fluorinated α-Al2O3(0001), θ(F) = 15.3 nm⁻², top Al atom (originally bonded to 3 O and 3 F) carrying 3 dmae (the surface has 3 F fewer; dmae = 2-dimethylaminoethoxide), simulation cell with a 1.37 nm² cross-section parallel to the surface / r2SCAN+rVV10 (remark: a state may be metastable; crowded by its periodic images) / atoms-in-molecules (AIM) Bader charge of Al: 2.60 e / Q_Bader(ligands, total): -2.48 e / outward displacement Δz of the aluminum atom: 0.12 Å / shortest bond distance from the Al atom to the surface: 1.97 Å / number of surface bonds retained by the Al atom: 3